DFT results

r2SCAN meta-GGA predicts that PtLiSb (P63/mmc) has a ΔH_f of -0.64 eV atom⁻¹.